{"formula": "CaCo2BP", "sg": "I4mm", "case": "(100) surface, 7.2 Å film", "xc": "GGA-PBEsol", "work function [eV]": 4.2}
{"formula": "orthorhombic PtSi", "sg": "Pnma", "case": "Bi substituting for Pt, 1 in 16", "xc": "rVV10", "density of states N(E) averaged over approximately EF ± 0.4 eV [states/eV per atom]": 0.328}
{"formula": "Pt13Fe3", "sg": "Amm2, orthorhombic", "case": "neutral iron vacancy (next to 3 Fe and 9 Pt), 32-atom cell", "xc": "GGA-PBEsol", "density of states N(E) averaged over approximately EF ± 0.4 eV [states/eV per atom]": 1.124, "spin polarisation in the vicinity of the Fermi level [%]": -12.42, "total magnetic moment per cell [Bohr magnetons]": 22.65, "largest single-site spin moment (m_max) [Bohr magnetons]": 3.285}
{"formula": "Be4Sn4P4Bi3Sb", "sg": "P1", "xc": "AM05", "remark": "doubtful: it includes the strain energy of another functional's geometry", "formation energy from the elements [eV per atom]": 0.0}
{"formula": "Sc2O", "sg": "I41/amd", "xc": "DFT-LDA", "density of states N(E) averaged over approximately EF ± 0.2 eV [states/eV per atom]": 0.794}
{"formula": "Zn2CaCs2S4", "sg": "C2/m, monoclinic", "xc": "r2SCAN+SOC", "atomic volume [Å3/atom]": 27}
{"formula": "Al3Cu2IrCo2", "sg": "Pmm2, orthorhombic", "xc": "PET-OMat-S (machine-learned potential)", "atomic volume [Å3/atom]": 12}
{"formula": "Nb3Ti7", "sg": "C2/m, monoclinic", "case": "(010) surface plane, 9.2 Å film", "xc": "r²SCAN", "density of states N(E) averaged over approximately EF ± 0.2 eV [states/eV per atom]": 1.566}